First-principles data

Al₃AsSb₂ [Imm2]; RPBE; bulk modulus K: 51 GPa
Mn₂Fe₃Pd₇ [Fmmm]; PET-OMat-S (machine-learned potential) (remark: not the ground state); bulk modulus K: 135 GPa
Sc2InGa2N5 [R3m]; PET-OMat-S (machine-learned potential); bulk modulus K: 188 GPa
In₂SeS [P-6m2]; PET-MAD-S 1.6+D3(BJ) (machine-learned potential); bulk modulus K: 31 GPa
SbTaO4 [Cmmm]; DFT-PBE; bulk modulus K: 148 GPa
PdAuSn8 [C222]; DFT-PBEsol; bulk modulus K: 65 GPa
bismuth(III) arsenate [Cmmm]; DFT-PBEsol; bulk modulus K: 161 GPa
Sr₆GaN₅ [P6₃/mcm]; r2SCAN+D3(BJ); bulk modulus K: 69 GPa
cubic perovskite RbMgF3 [Pm-3m]; PET-MAD-S 1.6 (machine-learned potential); bulk modulus K: 72 GPa
AlNbO₂Se₂ [Cmmm]; PET-OMat-S (machine-learned potential); bulk modulus K: 134 GPa
NiPt₃Si₄ [I4mm]; MACE-MPA-0 (machine-learned potential); bulk modulus K: 195 GPa
MgScS₂I [I-4m2]; DFT-PBE; bulk modulus K: 49 GPa
Sr₂HfRuO₆ [P4/mmm]; SevenNet-0 (machine-learned potential); bulk modulus K: 155 GPa
MgCdAl₄O₈ [F-43m]; DFT-PBEsol; bulk modulus K: 190 GPa
InGaAlSb₃ [P3m1]; DFT-PBE; bulk modulus K: 42 GPa
BaSrBiCl [P4/mmm]; DFT-r2SCAN; bulk modulus K: 29 GPa